DFT results

CH3CHCH(a) → CH2CHCH(a) + H(a) on the Ir(100) facet | harmonic transition-state theory on r2SCAN+rVV10//rev-vdW-DF2 (remark: the same calculation in rev-vdW-DF2 missed its lab check on barriers) | log10 of the forward rate constant in s⁻¹ (200 °C) 8.5 | log10 of the forward rate constant in s⁻¹ (300 °C) 9.2 | log10 of the forward rate constant in s⁻¹ (400 °C) 9.6 | log10 of the backward rate constant in s⁻¹ (300 °C, per site at unit coverages) 2.1
free-standing slab model of the anatase (I41/amd) TiO2 (101) surface containing 6 cation layers, 2×1 cell, bare, doped with 1 La for Ti and 1 interstitial H per 39 Å² cell, dopants in the middle layers | r2SCAN+rVV10 (remark: not checked against measurements) | mean effective coordination number of La 6.4 | mean bond length of La 2.440 Å | mean Bader charge of La 2.21 e | shortest distance from La to H 3.20 Å | mean change in the bond vectors far from the dopants 0.04 Å